Computed values

Formula  Symmetry  System  Theory  Remark  Result
monoclinic ZrO2  P21/c  Os on Zr's site, net spin 1 μB at charge -3 and 0 μB at charge -4, in a metastable form at charge -3  r2SCAN  one charge is never the lowest (negative U); such values missed their lab check  relaxation energy in charge state -3, from the equilibrium geometry of charge state -4 0.81 eV; S (q = -3, from the q = -4 geometry) 18; accepting-mode phonon energy ħΩ for charge state -3, along the -3/-4 configuration coordinate 36 meV; relaxation energy in charge state -4, from the equilibrium geometry of charge state -3 0.78 eV; S (q = -4, from the q = -3 geometry) 17; accepting-mode phonon energy ħΩ for charge state -4, along the -3/-4 configuration coordinate 37 meV
the gas-phase dissociative ionization e⁻ + SnMe3(NC4H8) → SnMe3⁺ + NC4H8 + 2 e⁻  -  ligand: pyrrolidino  r2SCAN-D4//ωB97X-D3(BJ)  not checked against measurements  0 K thermochemical threshold energy 8.78 eV